{"formula": "Ni2Al3", "sg": "P-3m1", "case": "Mg migration by the vacancy mechanism, on Al's site, paired with a vacancy of Al", "xc": "optB86b-vdW on r2SCAN geometries", "remark": "the same calculation in r2SCAN missed its lab check; an upper bound", "activation energy of diffusion at a fixed vacancy concentration [eV]": 0.58}
{"formula": "OsAl", "sg": "Pm-3m", "case": "vacancy-mediated migration of zirconium, begun from Zr on an Os site and an Os vacancy, lowest pair configuration with Zr relocated to an Al site", "xc": "PBEsol on r2SCAN geometries", "remark": "the same calculation in r2SCAN missed its lab check; an upper bound", "activation energy of diffusion at a fixed vacancy concentration [eV]": 2.94}
{"formula": "RuSi", "sg": "Pm-3m", "case": "vacancy-mediated migration of yttrium, on the Ru sublattice, in a pair with one Ru vacancy", "xc": "optB86b-vdW on r2SCAN geometries", "remark": "the same calculation in r2SCAN missed its lab check; may not be converged with the cell's size; an upper bound", "activation energy of diffusion at a fixed vacancy concentration [eV]": 2.62}
{"formula": "Mo3Al", "sg": "Pm-3n", "case": "vacancy-mediated migration of silicon, begun from Si on an Mo site and an Mo vacancy, lowest pair configuration with Si relocated to an Al site", "xc": "DFT (r2SCAN)", "remark": "this method missed its lab check; an upper bound", "activation energy of diffusion at a fixed vacancy concentration [eV]": 1.58}
{"formula": "TiC", "sg": "Fm-3m", "case": "Fe migration by the vacancy mechanism, on Ti's site, paired with a vacancy of Ti", "xc": "RPBE on r2SCAN geometries", "remark": "the same calculation in r2SCAN missed its lab check; an upper bound; a lower path may be missing", "activation energy of diffusion at a fixed vacancy concentration [eV]": 5.05}
{"formula": "AuAl2", "sg": "Fm-3m", "case": "Ca migration by the vacancy mechanism, on Al's site, paired with a vacancy of Al", "xc": "RPBE on r2SCAN geometries", "remark": "the same calculation in r2SCAN missed its lab check; may not be converged with the cell's size", "activation energy of diffusion at a fixed vacancy concentration [eV]": 0.43}
{"formula": "WC", "sg": "P-6m2", "case": "vacancy-mediated migration of rhenium, on the W sublattice, in a pair with one W vacancy", "xc": "DFT (r2SCAN)", "remark": "this method missed its lab check", "activation energy of diffusion at a fixed vacancy concentration [eV]": 4.07}
{"formula": "Ta2C", "sg": "P-3m1", "case": "vacancy-mediated migration of potassium, on the Ta sublattice, in a pair with one Ta vacancy", "xc": "PBEsol on r2SCAN geometries", "remark": "the same calculation in r2SCAN missed its lab check", "activation energy of diffusion at a fixed vacancy concentration [eV]": 2.07}
{"formula": "NbC", "sg": "Fm-3m", "case": "Y migration by the vacancy mechanism, on Nb's site, paired with a vacancy of Nb", "xc": "PBEsol on r2SCAN geometries", "remark": "the same calculation in r2SCAN missed its lab check; the ideal crystal is unstable in this method", "activation energy of diffusion at a fixed vacancy concentration [eV]": 5.24}
{"formula": "TiSi", "sg": "Pnma", "case": "vacancy-mediated migration of iron, on the Ti site, paired with a V_Ti, axes b < c < a", "xc": "PBEsol on r2SCAN geometries", "remark": "the same calculation in r2SCAN missed its lab check", "activation energy of diffusion at a fixed vacancy concentration [eV]": 2.87}
{"formula": "RuTi", "sg": "Pm-3m", "case": "vacancy-mediated migration of osmium, on the Ru sublattice, in a pair with one Ru vacancy", "xc": "DFT (r2SCAN)", "remark": "this method missed its lab check", "activation energy of diffusion at a fixed vacancy concentration [eV]": 5.19}
{"formula": "ScAl", "sg": "Pm-3m", "case": "vacancy-mediated migration of silicon, on the Al sublattice, in a pair with one Al vacancy", "xc": "PBEsol on r2SCAN geometries", "remark": "the same calculation in r2SCAN missed its lab check; the whole cell distorts, so it may depend on the cell's size; an upper bound", "activation energy of diffusion at a fixed vacancy concentration [eV]": 2.37}